gaseous LaCp2H⁺, doublet, rearranged, cation of: bis(cyclopentadienyl)hydridolanthanum; ωB97X-D3(BJ); shortest La–C distance: 2.601 angstrom; shortest La–H distance: 2.663 angstrom
amorphous In-Ga-Zn oxide (In:Ga:Zn = 5:1:3), In atom (bonded to 6 O; 3.63 Å from the defect) at an O vacancy holding one H (charge +1; as H on metal; the missing O was bonded to 3 In and 1 Zn; nearest metals Zn at 1.9 Å, In at 2.1 Å, In at 2.2 Å, In at 2.8 Å and Zn at 3.0 Å); r2SCAN meta-GGA (remark: such values missed their lab check, which had only other elements; a learned potential made the glass); C_Q (e²qQ/h) of ¹¹⁵In: -210 MHz; electric field gradient asymmetry parameter: 0.64
wurtzite aluminum nitride (space group P6_3mc), complex of an yttrium dopant on an aluminum site and a titanium dopant on an aluminum site, charge-state-specific ground-state geometry; HSE06 hybrid DFT (remark: not checked against measurements); minimum eigenvalue of the elastic dipole tensor P(q = -1), electron chemical potential at the VBM (positive for a defect that expands the host): 7.3 eV; intermediate principal value of the force dipole tensor (elastic dipole, positive for dilation of the crystal) in the -1 charge state, EF at the valence band top: 34.8 eV; P1 in the -1 charge state for EF = Ev (elastic dipole principal values ordered P1 ≥ P2 ≥ P3, positive for dilatation of the crystal): 35.3 eV
bare Cu(111) slab, C atom (bonded to 3 H and O; one of 2 alike) of intact adsorbed SiMe2(OMe)2, θ = 1.14 nm⁻²; PBEsol ΔSCF on r2SCAN+rVV10 geometries (remark: not checked against measurements; the hole is probably overscreened in this small cell); core-level C 1s binding-energy shift (relative to C bonded to 3 H and O in gaseous SiMe2(OMe)2, after adding the adsorbate-free surface's work function): -0.64 eV
Ge(100)(2×1) with two H atoms per dimer (one on each Ge), etch step (*Ge)2GeBr2 + Br2(g) → (*Ge)GeBr3 + *GeBr (Br2 breaking the Ge-Ge back bond; once the site has reacted with 1 HBr), simulation box with 1.28 nm² in-plane area; HSE06-D3(BJ)//r2SCAN+rVV10 (remark: its k-points omit Γ, so the gap may be too wide); calculated initial thin-slab band gap including surface states: 1.85 eV; highest occupied level of the slab relative to the vacuum level before reaction: -5.41 eV; E_LUMO − E_vac of the slab before reaction: -3.57 eV; calculated band gap Eg of the thin slab after reaction (surface states included, any gas-phase product removed): 1.49 eV; slab HOMO energy vs. vacuum after reaction, with any gas-phase product removed: -5.89 eV; slab LUMO energy vs. vacuum after reaction, with any gas-phase product removed: -4.40 eV
reaction Zr(CH3)2Cp2* → Zr(cyclo[CCHCHCHCH])(CH3)2(Cp)* + H* on Al-terminated D023-ZrAl3(110); harmonic transition-state theory on rev-vdW-DF2 (remark: this method missed its lab check on barriers); log10 k_fwd (s⁻¹) at 200 °C: 6.2; log10 k_fwd (s⁻¹) at 300 °C: 7.3; log10 k_fwd (s⁻¹) at 400 °C: 8.1; log10 of the backward rate constant in site⁻¹ s⁻¹ at 300 °C and unit coverages: 2.2; log10 of the reaction probability per incident gas molecule at 300 °C: -4.9
Ru(0001)-(2×2) with 0.25 ML of O in hcp sites, N atom (bonded to C and Mo, and to 2 Ru of the surface) of intact adsorbed Mo(NtBu)2(NMe2)2, θ = 0.57 nm⁻²; r2SCAN ΔSCF on r2SCAN+rVV10 geometries (remark: its lab check passed, but had no case like this); N 1s core-level binding energy relative to EF (calibrated against one experimental peak): 397.43 eV
α-cristobalite SiO2(101) with 4.9 single silanols per nm², reaction O-H* + B(OMe)3 → O-B(OMe)2* + MeOH (first ligand exchange), 1.63 nm² cell; HSE06-D3(BJ)//r2SCAN+rVV10 (remark: r2SCAN+rVV10 missed its lab check on barriers); E(TS) − E(adsorbed reactants): 1.19 eV; energy of the activated complex with the isolated reactants taken as zero: 0.25 eV; ΔE‡_rev (adsorbed products → TS): 0.99 eV; overall activation energy (maximum energy increase from any state to any later state, including desorption): 1.19 eV
bare Ta(110) slab, C atom (in C4F2; bonded to C, and to 4 Ta of the surface) of reacted hexafluorobutadiene (split into 4 × F (on Ta) and C4F2 (on Ta)), θ = 0.81 nm⁻²; PBEsol ΔSCF on r2SCAN+rVV10 geometries (remark: its lab check passed, but had no case like this; other products may be lower); C 1s core-level binding energy relative to EF (calibrated against one experimental peak): 283.31 eV
diffusion of the pair of substitutional Mn and a vacancy on Al sites in bulk CsCl-type IrAl; DFT (PBEsol) (remark: not checked against measurements); migration energy: 3.12 eV
monoclinic HfO2(001) hydroxylated to 7.6 bridged OH groups/nm², surface O atom (bonded to 2 Hf; accepting an H bond from N; 0.1 Å below the adsorbate-free surface's top heavy atom) beside reacted Zr(NMe2)4 (turned into C8H26N4Zr (with H2 from the slab, on O)), θ = 0.95 nm⁻²; r2SCAN ΔSCF on r2SCAN+rVV10 geometries (remark: its lab check passed, but had no case like this; other products may be lower); O 1s core ionization energy (relative to the vacuum level of the surface with no adsorbate, calibrated using one experimental peak): 534.17 eV; O 1s CLS relative to the substrate component: -1.14 eV; O 1s CLS in the initial-state approximation, relative to the substrate peak: -1.12 eV; final-state term of ΔEB(O 1s) relative to the substrate peak: -0.02 eV
reactant complex (RC) of the protolysis Sn(CH3O)(CH3)3(g) + CH3OH(g) → Sn(CH3O)2(CH3)2(g) + CH4(g), spin singlet; PBE0-D3(BJ)//ωB97X-D3(BJ) (remark: not checked against measurements); H − H(separated reactants) at 298 K: -33.7 kJ mol⁻¹
rutile GeO2 (space group P42/mnm), Tc on Ge's site, charge 0, spin 3/2, about D2h symmetry, nucleus: O with 2 Ge at 1.86 to 1.89 Å and 1 Tc at 1.97 Å, 1.97 Å from the atom with the most spin, mean of 4 alike; DD-PBE0 on HSE06 geometries; ¹⁷O Fermi contact term: 0.02 MHz; axial component of the ¹⁷O hyperfine tensor, (A∥ − A_iso)/2: -3.55 MHz; ¹⁷O NQCC: 6.77 MHz; Voronoi spin population of the atom: 0.091 electrons
clean NiSi(010) (Pnma setting, b the shortest axis), surface Ni atom (bonded to H and 5 Si, and to Si of the adsorbate; 0.2 Å above the adsorbate-free surface's top heavy atom) beside intact adsorbed SiH3(NMe2), θ = 0.89 nm⁻²; r2SCAN+rVV10 (remark: the thin slab distorts; the surface is metastable, as it has a lower form); r(Ni-H): 1.59 angstrom; smallest bond length d(Ni–Si): 2.36 angstrom; longest Ni–Si bond: 2.61 angstrom; d(Ni–Si_ads): 2.27 angstrom
amorphous-phase In2O3, O atom (bonded to 4 In; 3.38 Å from the defect) at interstitial H (charge +1; as a hydroxyl; nearest metals In at 2.7 Å, In at 2.7 Å, In at 2.7 Å, In at 3.2 Å and In at 3.8 Å); LAK on r2SCAN geometries (remark: such values missed their lab check; a learned potential made the glass; the structure isn't a minimum in HSE06); oxygen-17 quadrupolar coupling C_Q: -1.66 MHz
Ir in place of one W atom 3.1 Å below the Si-terminated tetragonal WSi2(112) surface; rev-vdW-DF2; vertical offset of Ir above the highest atoms of the clean substrate: -3.22 angstrom; off-site displacement of Ir: 0.08 angstrom; r(Ir–nearest Si): 2.56 angstrom; net charge on iridium (Bader partitioning): -1.18 e; largest shift in a host atom's position: 0.18 angstrom